{"compound": "LaTe3", "system": "sheet", "method": "GGA-PBEsol", "lattice constant a [Å]": 3.992, "lattice constant b [Å]": 6.281, "height between the outermost atoms [Å]": 7.612}
{"compound": "ordered Na0.5Li0.5NbO3", "space_group": "R3", "system": "neutral H at an interstitial site, 40-atom simulation cell", "method": "GGA-PBE", "remark": "doubtful", "largest spin moment on one atom [μB]": 0.421}
{"compound": "Ga2Al2SbAs3", "space_group": "Amm2", "system": "neutral As vacancy (site 2 of 2), 48-atom cell", "method": "GGA-PBE", "calculated widest gap near the Fermi level [eV]": 0.415, "calculated gap between filled and empty levels [eV]": 0.000}
{"compound": "ZrSeTe", "space_group": "P-3m1", "method": "LDA (VWN)", "density of states within about 0.2 eV of the Fermi level [states/eV per atom]": 0.270}